{"formula": "Ga₂O₃ with an amorphous structure", "case": "Ga atom (bonded to 4 O; 2.80 Å from the defect) at interstitial H (charge +1; as a hydroxyl; nearest metals Ga at 2.3 Å, Ga at 2.6 Å, Ga at 2.7 Å, Ga at 2.8 Å and Ga at 2.9 Å)", "xc": "DFT (r2SCAN)", "remark": "such values missed their lab check; a learned potential made the glass; includes a lasting rearrangement of the glass", "C_Q(⁷¹Ga) [MHz]": -21.7, "asymmetry parameter of the nuclear quadrupole interaction": 0.50}
{"formula": "the gas-phase dissociation TiCl(OEt) → TiCl + OEt", "xc": "r2SCAN-D4//ωB97X-D3(BJ)", "remark": "not checked against measurements; a structure keeps a stray imaginary mode", "bond dissociation energy D_0 [eV]": 4.66}
{"formula": "baddeleyite-type hafnium oxide", "case": "oxygen self-interstitial, charge 0, on the O site with 3 Hf at 2.04 to 2.14 Å, atom: O with 1 O at 1.49 Å and 3 Hf at 2.18 to 2.46 Å, part of the defect", "xc": "DFT (r2SCAN)", "O Bader charge q (ground state) [e]": -0.71}
{"formula": "0.25 ML O(hcp)/Ru(0001)-(2×2)", "case": "C atom (bonded to 2 H, C and S) of intact adsorbed BuSH, coverage = 0.99/nm2", "xc": "r2SCAN+rVV10", "d_C-H [Å]": 1.09, "bond length d(C-C) [Å]": 1.52, "d_C-S [Å]": 1.84, "vertical distance above the highest heavy atom of the adsorbate-free surface [Å]": 2.3}
{"formula": "3C-SiC", "sg": "F-43m", "case": "Be on Si's site, charge -1, 1 unpaired electron, no free-carrier scattering, 1e20 defects/cm³", "xc": "r2SCAN + T-matrix and Boltzmann transport", "remark": "this method missed its lab check on dopants that give free carriers; the defect's scattering is probably a little low; leaves out scattering by the defect's spin or reorientation; may not be converged in the phonon mesh", "loss of lattice thermal conductivity (LTC) at 300 K [%]": 43, "increase in inverse thermal conductivity at 300 K [m K/kW]": 1.5}
{"formula": "gas-phase reaction MnI → Mn + I", "xc": "r2SCAN-D4//PBE0-D3(BJ)", "bond dissociation enthalpy at 298 K [kJ/mol]": 269.2}
{"formula": "dicobalt hexacarbonyl tert-butylacetylene adsorbed on α-cristobalite SiO2(101) with 4.9 Si-CH3 per nm²", "case": "molecular adsorption, coverage 0.61 nm⁻²", "xc": "RPBE-D3//r2SCAN+rVV10", "remark": "not checked against measurements", "Ead (negative values indicate attraction to the surface) [eV]": -0.61}
{"formula": "gaseous GeMe3Cl", "case": "name: chlorotrimethylgermane", "xc": "B2GP-PLYP-D3(BJ)//ωB97X-D3(BJ)", "remark": "not checked against measurements; the ion is at best metastable", "anion VDE (anion is a weakly bound complex of fragments) [eV]": 3.33}
{"formula": "Mo", "sg": "Im-3m", "case": "Hf on Mo's site at the top of the slip by 1/2[1-11] on (110)", "xc": "RPBE on r2SCAN geometries", "remark": "not checked against measurements", "E_seg at the site nearest the fault plane, negative for binding [eV]": -0.168}
{"formula": "InGaZnO₄ with an amorphous structure", "case": "Ga atom (with a share of the trapped electrons; neighbours O at 1.87, 1.88 and 1.93 Å; nearest metal In at 2.95 Å; 3.69 Å from the defect) at interstitial H (charge -1; as a hydroxyl; nearest metals Ga at 2.2 Å, Ga at 2.5 Å, Ga at 2.7 Å, Zn at 2.8 Å and In at 3.0 Å)", "xc": "HSE06 on r2SCAN geometries", "remark": "such values missed their lab check; a learned potential made the glass; metals trap two of the electrons, and in HSE06 such forms are almost never as stable as charge +1; includes a lasting rearrangement of the glass", "C_Q(⁷¹Ga) [MHz]": 14.9, "asymmetry parameter of the nuclear quadrupole interaction": 0.35}
{"formula": "β-Si3N4(0001) with 6.0 NH2 and 6.0 NH per nm²", "case": "reaction N-H* + GaMe3 → N-GaMe2* + CH4 (first ligand exchange), 1.50 nm² cell", "xc": "rev-vdW-DF2//r2SCAN+rVV10", "remark": "r2SCAN+rVV10 missed its lab check on barriers", "Ea (relative to the adsorbed state) [eV]": 1.31, "ΔETS with reactants at infinite separation as reference [eV]": 0.42, "activation energy of the reverse reaction starting from the adsorbed products [eV]": 1.43}
{"formula": "an O vacancy with added N near the interface of amorphous Al2O3 on amorphous In3GaZn2O8", "case": "6.7 Å into the amorphous In3GaZn2O8 from interface 2", "xc": "TASK", "remark": "one site in one model; the glass itself may hold the carrier; includes a wider rearrangement of the stack; an unsure charge correction; the same calculation in HSE06 missed its lab check", "ε(+4/+2) − E_VBM, a-In₃GaZn₂O₈ [eV]": 0.67, "ε(+4/+1) − E_VBM, a-In₃GaZn₂O₈ [eV]": 0.68}
{"formula": "clean α-Al₂O₃(0001) surface", "case": "ordered monolayer of the amine C10H6F17N (R-NH2 → RNH2*, R = 1H,1H,2H,2H-perfluorodecyl)", "xc": "BEEF-vdW on rev-vdW-DF2 geometries", "remark": "not checked against measurements; a small difference, which magnifies errors", "differential reaction energy per molecule from 2.04 to 2.56 molecules/nm² (negative = favorable) [eV]": -0.9, "differential reaction energy per molecule from 2.56 to 3.41 molecules/nm² (negative = favorable) [eV]": -2.1}
{"formula": "α-AlF₃(011̄2) decorated with a single added AlF₃ unit", "case": "ligand transfer F* + SiHCl(CH3)2 → Cl* + SiHF(CH3)2, which hands Cl to the added Al atom (originally bonded to 5 F), surface unit cell of 1.92 nm²", "xc": "r2SCAN+rVV10", "remark": "not checked against measurements", "adsorption energy before reaction (negative if bound) [eV]": -1.10, "net reaction energy including product desorption, relative to the separated reactants [eV]": 0.17, "energy change from the separated reactants to the products as adsorbed, desorption not included [eV]": -0.16, "energy to desorb the gaseous product [eV]": 0.33, "ΔE_rxn (separated reactants → separated products, lowest-energy surface configuration found) [eV]": -0.08}
{"formula": "hydroxylated monoclinic ZrO2(-111), with 4.5 bridging OH per nm²", "case": "surface Zr atom (bonded to 6 O, and to N of the adsorbate; 1.5 Å below the adsorbate-free surface's top heavy atom; one of 2 alike) beside the adsorbed product of the step O-H* + ZrCp(NMe2)3 → O-Zr(C5H5)(NMe2)2* + HNMe2, coverage 0.75 per nm²", "xc": "PBEsol ΔSCF on r2SCAN+rVV10 geometries", "remark": "its lab check passed, but had no case like this; the product may have lower forms; less sure for a transition metal in a compound", "Zr 3d5/2 chemical shift referenced to the substrate's own Zr 3d5/2 line [eV]": -0.06}
{"formula": "non-crystalline In–Ga–Zn oxide with [In]:[Ga]:[Zn] = 4:2:3", "case": "O atom (bonded to 2 In and 1 Ga; 3.70 Å from the defect) at an O vacancy holding one H (charge +1; as H on metal; the missing O was bonded to 2 In and 2 Zn; nearest metals In at 2.0 Å, Zn at 2.2 Å, In at 2.3 Å, Zn at 2.6 Å and In at 3.4 Å)", "xc": "DFT (r2SCAN)", "remark": "not checked against measurements; a learned potential made the glass; without the cell's charged background, about 0.2 eV higher per unit of positive charge; with the core hole its sign may differ", "initial-state O 1s core-level shift (CLS) from the mean O binding energy in the defect-free film [eV]": -0.31, "change in the atom's initial-state O 1s binding energy on introducing the defect [eV]": 0.09}
{"formula": "thermal ALD of Mo3Si on Si-terminated Mo3Si(110) from Mo((CH3)3CN)2(N(CH3)2)2, then SiCl4, then H2", "case": "doses: 10 Pa for 2 s then 100 Pa for 10 s then 100 Pa for 10 s, with 5 s purges", "xc": "a mean-field microkinetic model on r2SCAN+rVV10//rev-vdW-DF2 (worse than guessing on published processes)", "remark": "this model missed its lab check; growth from the precursor alone may be false; the model has no sink for the precursor's carbon, so any that stays limits growth; saturation is unsure, as dense layers rebuild the surface; unlimited, CVD-like growth from an endless supply of gas, with solid C favoured; the precursor alone deposits more if its residues can form a compound", "net Mo GPC at 400 °C [atoms/nm²]": 4.3, "net Si GPC at 400 °C [atoms/nm²]": 1.5}
{"formula": "fully H-covered Si(110) (one terminal H per top Si)", "case": "C atom (in C5H9O2; bonded to H and 2 C) of reacted acetylacetone (enol) (turned into C5H9O2 (with H from the slab, on Si)), coverage = 0.80/nm2", "xc": "HSE06 ΔSCF on r2SCAN+rVV10 geometries", "remark": "other products may be lower", "C 1s XPS binding energy referred to the vacuum level of the surface before adsorption and calibrated to a single measured peak [eV]": 288.73}
{"formula": "RhAl (rhodium aluminide)", "sg": "Pm3̄m", "case": "freestanding 1.83-nm-diameter nanowire oriented along the [110] direction, 84 atoms/cell, cell formula Al₄₂Rh₄₂, 300 K, I ∥ wire axis", "xc": "RPBE on rescaled r2SCAN geometries", "remark": "not checked against measurements; the k-mesh may miscount a channel", "Sharvin conductance [G₀]": 11.2, "specific ballistic conductance Gb/A [×10¹⁵ S/m²]": 0.321, "conductance per unit cross section relative to bulk in the ballistic limit": 0.765, "conductivity ratio σ/σ_bulk assuming equal, constant relaxation times": 0.417}
{"formula": "V_Se+V_Se pair on neighbouring sites spanning the layer of free-standing 1T-ZrSe₂ monolayer", "xc": "r2SCAN+rVV10+SOC", "remark": "a shallow level, mostly set by the cell's size; depends on the cell's size; the same atoms are lower as another defect; such values missed their lab check", "(1+/0) donor level above the valence band [eV]": 0.52, "(1+/0) donor level below the conduction band [eV]": 0.17, "defect level ε(+1/0) with respect to the vacuum level [eV]": -5.31}
{"formula": "surface dissociation step CHNH₂* + * → CHNH* + H* on Co/Si-terminated CoSi₂(110)", "xc": "harmonic transition-state theory on r2SCAN+rVV10//rev-vdW-DF2", "remark": "the same calculation in rev-vdW-DF2 missed its lab check on barriers", "log10 of the forward rate constant in s⁻¹ at 200 °C": 4.7, "log10 of the forward rate constant in s⁻¹ at 300 °C": 6.2, "log10 of the forward rate constant in s⁻¹ at 400 °C": 7.2, "base-10 logarithm of the per-site reverse rate constant in s⁻¹ at 300 °C and unit coverages": 3.9}
{"formula": "Co (cobalt)", "sg": "Fm3̄m", "case": "suspended (111)-oriented film, 0.2 nm in thickness,, 1 atom thick, at 300 K, current in the [101̄] direction", "xc": "RPBE on rescaled PBEsol geometries", "remark": "not checked against measurements", "ballistic electrical conductance per unit width with a rigid -0.2 eV shift of the Fermi level [G₀/nm]": 7.29, "ballistic electrical conductance per unit width with a rigid -0.1 eV shift of the Fermi level [G₀/nm]": 7.51, "ballistic electrical conductance per unit width with a rigid +0.1 eV shift of the Fermi level [G₀/nm]": 8.25, "ballistic electrical conductance per unit width with a rigid +0.2 eV shift of the Fermi level [G₀/nm]": 8.25}
{"formula": "non-crystalline In–Ga–Zn oxide with [In]:[Ga]:[Zn] = 2:1:1", "case": "Zn atom (neighbours O at 1.90, 1.98 and 1.99 Å; H at 1.80 Å; nearest metal Zn at 2.70 Å; 1.8 Å from the defect) at an O vacancy holding one H (charge 0; as H on metal; the missing O was bonded to 1 In, 1 Ga and 1 Zn; nearest metals Zn at 2.0 Å, Ga at 2.2 Å, In at 2.2 Å, Ga at 3.0 Å and Zn at 3.5 Å)", "xc": "HSE06 on r2SCAN geometries", "remark": "a learned potential made the glass; the structure isn't a minimum in HSE06; it may ionize in a larger cell; this form is never the stable one in HSE06", "l = 0 component of the spin population in the atom's PAW augmentation sphere [electrons]": 0.007, "p spin population ρp inside the atom's PAW sphere [electrons]": 0.013, "d component of the site-projected spin magnetisation (PAW sphere) [electrons]": 0.004}
{"formula": "stepwise complex formation reaction [Fe(H₂O)₆]²⁺ + F⁻ ⇌ [FeF(H₂O)₅]⁺ + H₂O in aqueous medium", "xc": "LC-ωPBE-D3(BJ)/SMD//B3LYP-D4 with no outer waters", "remark": "the same calculation in ωB97M-V/SMD missed its lab check; the method's mean absolute error on like measurements is 8.8 log units", "log10 of the association constant at 25 °C": 14.8}
{"formula": "amorphous gallium zinc oxide (2:1 Ga:Zn) with one O replaced by N", "case": "site: O, original bonds: O–Ga 1.86 Å, O–Ga 1.92 Å, O–Ga 2.02 Å", "xc": "hybrid DFT (HSE06)", "remark": "a learned potential made the glass; not checked against measurements, and a related check on crystals missed; a single hole may be bound too weakly; one site in one model", "(0/1−) acceptor level below the conduction band [eV]": 1.45, "(0/1−) acceptor level above the valence band [eV]": 1.29}
{"formula": "H-covered AlN(000-1)", "case": "reaction Ga(CH3)3(g) + H* → Ga(CH3)2* + CH4(g) (exchange with a surface group; the molecule's C atom bonds to the surface group's H atom, and the rest of the molecule stays on the surface) at a surface N atom, H on three top atoms in four, 1.00 nm² cell", "xc": "transition-state theory on RPBE//r2SCAN+rVV10", "remark": "not checked against measurements", "log10 of the number of barrier crossings per second per free site from the gas at 1 Torr, 1100 °C": -3.5, "log10 of the number of barrier crossings per second per free site from the gas at 1 Torr, 1350 °C": -2.8, "log10 of the number of barrier crossings per second per free site from the gas at 1 Torr, 1600 °C": -2.4}
{"formula": "magnesium-doped HfO₂ in the polar Pca2_1 phase, Mg on 3.12% of cation sites with compensating V_O on 1.56% of O sites", "case": "(001) film, biaxial strain ε = -2%, one quasi-random cation arrangement in a Hf₃₁MgO₆₃ cell", "xc": "r2SCAN+rVV10", "cell volume divided by the number of cation sites [Å³]": 32.21, "mean polar shift of the anions from ideal fluorite positions [Å]": 0.288, "mean in-plane stress (tensile positive) [GPa]": -10.2}
{"formula": "the Σ9 (221)[1-10] symmetric tilt grain boundary in fcc Ir", "xc": "LAK + Landauer transport", "remark": "the same calculation in r2SCAN missed its lab check", "area-specific resistance [fΩ m²]": 0.676, "⟨R⟩, average electron reflection probability [%]": 56.5, "Landauer–Büttiker conductance per unit area [×10¹⁵ S/m²]": 0.8361}
{"formula": "one Co atom on free-standing monolayer 1T-PtS2 with two S vacancies, one in each face and as close as they can be", "xc": "HSE06+rVV10 on r2SCAN+rVV10 geometries", "remark": "the same calculation in r2SCAN+rVV10 missed its lab check; the saddle is unconfirmed; the empty opening is metastable", "ETS − E_free atom for penetration through the sheet [eV]": -3.03, "ETS for penetration vs. adatom on the pristine sheet [eV]": -1.35}
{"formula": "amorphous In2O3", "case": "In atom (neighbours O at 2.09, 2.14, 2.15 and 2.23 Å; nearest metal In at 3.17 Å; 1.87 Å from the defect) with the most spin in its sphere at an O vacancy (charge +1; the missing O was bonded to 3 In; nearest metals In at 1.9 Å, In at 2.0 Å, In at 2.9 Å, In at 3.6 Å and In at 3.7 Å)", "xc": "HSE06 on r2SCAN geometries", "remark": "not checked against measurements; a learned potential made the glass; it may ionize in a larger cell; this method's Ga and In couplings were 30 to 70% too small in two measured radicals; the isotropic part lacks core polarization; this form is never the stable one in HSE06", "a_iso(¹¹⁵In) [MHz]": 2439, "smallest-magnitude eigenvalue of the In-115 hyperfine matrix [MHz]": 2382, "¹¹⁵In hyperfine coupling tensor principal component (intermediate in magnitude) [MHz]": 2385, "A_max(¹¹⁵In) (hyperfine principal value of largest magnitude) [MHz]": 2550}
{"formula": "amorphous In-Ga oxide (In:Ga = 1:2)", "case": "O atom (bonded to 2 In and 2 Ga; 3.18 Å from the defect) at an O vacancy holding one H (charge +1; as H on metal; the missing O was bonded to 1 In and 3 Ga; nearest metals Ga at 2.1 Å, Ga at 2.1 Å, In at 2.2 Å, Ga at 2.4 Å and Ga at 3.2 Å)", "xc": "DFT (r2SCAN)", "remark": "not checked against measurements; a learned potential made the glass; without the cell's charged background, about 0.2 eV higher per unit of positive charge; with the core hole its sign may differ", "initial-state O 1s core-level shift (CLS) from the mean O binding energy in the defect-free film [eV]": 0.60, "change in the atom's initial-state O 1s binding energy on introducing the defect [eV]": 0.01}
{"formula": "the gas-phase reaction CHCCCH → CHCCC + H", "xc": "a collision-limit estimate on CCSD(T)//PBE0-D3(BJ) with Lindemann falloff", "remark": "not checked against measurements; a large T1 diagnostic; the program warned about an electronic state", "log k upper limit (base 10, k in s⁻¹) at 300 °C and 100 Pa N₂": -33.1}